Calculated properties

compound	space group	case	method	remark	result
Ga4AlAs5	I-4	-	PBEsol	-	volume per atom 23.0 Å³/atom
PdAu3Sn6	P3m1	-	SevenNet-0 (machine-learned potential)	-	minimum optical phonon frequency ω_min at the Γ point (imaginary modes negative) 21.36 cm⁻¹
MnAu3	Pm-3m	-	PBEsol	not the ground state	magnetic moment per atom 1.08 μB/atom
Y2Co6Al3B	P-6m2	-	MACE-MPA-0 (machine-learned potential)	-	volume per atom 13.9 Å³/atom
Hg2Cd3S4Te	R3m	-	PET-OMat-S (machine-learned potential)	-	minimum optical phonon frequency ω_min at the Γ point (imaginary modes negative) 16.69 cm⁻¹
Ti3CoBi	P21/m	-	r2SCAN	-	volume per atom 18.2 Å³/atom
ZrMoSi	Pnma	-	AM05	-	electronic density of states near the Fermi level (within about 0.4 eV) 0.485 states/eV per atom
Y6AsP4Bi	C2/m	under uniaxial strain of +1.6% in the [001] direction, other dimensions fixed	MACE-MPA-0 (machine-learned potential)	-	E_strain 2.727 meV atom⁻¹; longitudinal stress in uniaxial tension (+) or compression (−) 2.195 GPa
FeCoPI	Pmm2	-	rev-vdW-DF2	-	E_f -0.11 eV atom⁻¹
N	Immm	under an applied pressure of 3 GPa	HSE06+D3	-	maximum distance from N to its first-shell neighbors 1.101 Å; (V − V0)/V0 -26.31 %
AuAgCu2In	R3m	-	r2SCAN	-	volume per atom 16.5 Å³/atom
ZrMo5	Cmmm	-	r2SCAN+rVV10	-	electronic density of states near the Fermi level (within about 0.2 eV) 0.462 states/eV per atom
UFe4Si4	I4/m	+1.2% biaxial strain in the (001) plane	HSE06	not the ground state	magnetic moment per atom 0.23 μB/atom
SnAu2InBi	P3m1	-	PBEsol	-	E_f -0.01 eV atom⁻¹
BeTl2SiTe4	Fmm2	-	PET-OMat-S (machine-learned potential)	-	E_f -0.24 eV atom⁻¹
TiRuRhIn	F-43m	-	WC	doubtful: it includes the strain energy of another functional's geometry	E_f -0.57 eV atom⁻¹